First-principles data

crystal, space group, system, theory, remark, E_f [eV]
monoclinic NpBaP₂O₈, C2/c, "neutral missing Ba atom, 48-atom cell, chemical potentials of the pure elements", r2SCAN, doubtful: it includes the strain energy of another functional's geometry, 10.4
monoclinic Al₄In₂P₅Sb, Cm, "neutral missing Al atom (site 2 of 4), 36-atom cell, chemical potentials of the pure elements", r2SCAN, -, 4.5